Calculated properties

[r2SCAN+rVV10] bare (100)-oriented silicon surface with asymmetric dimers in a primitive (2×2) pattern, Cl atom (bonded to Si of the surface; one of 2 alike) of reacted MoOCl4 (split into Cl2MoO (on Si) and 2 × Cl (on Si)), adsorbed at an areal density of 0.85/nm² (remark: other products may be lower): adsorbate–surface Cl–Si bond length = 2.07 Å, height relative to the topmost heavy atom of the surface before adsorption = 1.6 Å